Simulation summary

r2SCAN run on β-aluminium titanate, ε_biax = +2.4% in the (001) plane finished: electron effective mass = 3.01 electron masses
r2SCAN run on ScB4N5 (Imm2) (remark: doubtful) finished: electron effective mass = 0.78 electron masses